Computed values

Task: estimate the DFT-r2SCAN result for the (112̄0) surface plane of Ba₂LaSbO₆ (space group R3̄) (top layer a half layer of O, then O).
Answer: calculated surface band gap 3.31 eV

Task: estimate the r2SCAN+U result for the (-111) surface of FeNbF6 (space group P-1) (ending in F over 2 F).
Answer: calculated surface band gap 0.50 eV

Q: What does DFT-r2SCAN give for the (1 0 0) surface plane of strontium dialuminate (SrAl₄O₇) (space group C2/c) (top layer a half layer of SrO, then AlO₂)?
A: The calculated surface band gap is 3.88 eV.

Q: What does r2SCAN+rVV10 give for the (101̄1) surface plane of Ba₂CaTe₃ (space group P3̄m1) (top layer a half layer of Ca, then Te)?
A: The calculated surface band gap is 1.79 eV.

Task: estimate the r2SCAN+rVV10 result for the (100) surface of CsLa2CuSe4 (space group Cmcm) (ending in CsLa2CuSe4 over CsLa2CuSe4).
Answer: calculated surface band gap 1.18 eV

Q: What does r2SCAN+U give for the (1 1 0) surface plane of ScZrMoO₆ (space group P4₂nm) (top layer O, then 2 O)?
A: The calculated surface band gap is 1.19 eV.

Q: What does r2SCAN+rVV10 give for the (1 1 2) surface plane of delta-germanium(IV) sulfide (top layer 0.5 S (out of 5 S), then Ge, 4.5 S (out of 5 S) and 3 S)?
A: The calculated surface band gap is 0.00 eV.

Q: What does r2SCAN+U give for the (1 0 1) surface plane of FeIn₃Ti₂O₁₀ (space group P2₁) (top layer O, then O and TiO₂)?
A: The calculated surface band gap is 2.44 eV.

Q: What does DFT-r2SCAN give for the (10-1) surface of CaAsO3 (space group P-1) (ending in As over O)?
A: The calculated surface band gap is 4.41 eV.

Task: estimate the DFT-r2SCAN result for the (100) surface of wurtzite-derived Mg2SbN3 (space group Cmc21) (ending in Mg over N).
Answer: calculated surface band gap 1.98 eV

Q: What does r2SCAN+rVV10 give for the (0001) surface plane of hafnium tungstate (HfW₂O₈) (space group P3̄m1) (top layer O, then W)?
A: The calculated surface band gap is 4.25 eV.

Task: estimate the r2SCAN+rVV10 result for the (1 0 1) surface plane of GeSb₄S₇ (space group P2₁/m) (top layer a half layer of S, then a half layer of S and SbS).
Answer: calculated surface band gap 1.24 eV

Task: estimate the DFT-r2SCAN result for the (110) surface of CdSiN2 (space group Pna21) (ending in CdN over Cd).
Answer: calculated surface band gap 1.21 eV

Q: What does DFT-r2SCAN give for the (1 0 0) surface plane of tricadmium silicate (Cd₃SiO₅) (space group P4/nmm) (top layer a half layer of Cd, then O)?
A: The calculated surface band gap is 1.56 eV.

Q: What does r2SCAN+U give for the (1 1 0) surface plane of nickel pyrovanadate (Ni₂V₂O₇) (space group C2/m) (top layer O, then O and Ni)?
A: The calculated surface band gap is 2.15 eV.

Q: What does DFT-r2SCAN give for the (1 0 1) surface plane of Ca₄(CN₂)N₂ (space group Pnma) (top layer Ca, then N, N (out of CN), Ca, C (out of CN) and N)?
A: The calculated surface band gap is 1.10 eV.

Task: estimate the DFT-r2SCAN result for the (0001) surface plane of BaAg₂S₂ (space group P3̄m1) (top layer Ag, then S).
Answer: calculated surface band gap 1.17 eV

Task: estimate the DFT-r2SCAN result for the (0 0 1) surface plane of AlTa₂O₆ (space group P4₂/mnm) (top layer TaO₂, then AlO₂).
Answer: calculated surface band gap 0.72 eV

Q: What does DFT-r2SCAN give for the (1 0 1̄) surface plane of Rb₃NaTiO₄ (space group P2₁/c) (top layer Na, then Rb)?
A: The calculated surface band gap is 2.91 eV.

Q: What does r2SCAN+rVV10 give for the (0001) surface of CaSn2N2 (space group R-3m) (ending in Sn over N)?
A: The calculated surface band gap is 1.46 eV.

Q: What does DFT-r2SCAN give for the (0 1 1) surface plane of Sr₅Zr₃F₂₂ (space group P2₁2₁2) (top layer F, then 2 F, F and F)?
A: The calculated surface band gap is 6.00 eV.

Q: What does r2SCAN+U give for the (110) surface of Ba2TaMoO6 (space group Fm-3m) (ending in 2 O over Ba2TaMoO2)?
A: The calculated surface band gap is 0.89 eV.

Task: estimate the r2SCAN+rVV10 result for the (0 0 1) surface plane of Pb₉O₄Br₁₀ (space group P4/n) (top layer a half layer of Br, then 5 Br).
Answer: calculated surface band gap 2.98 eV

Task: estimate the DFT-r2SCAN result for the (001) surface of TeO3 (space group Pnna) (ending in half a plane of O over Te).
Answer: calculated surface band gap 1.60 eV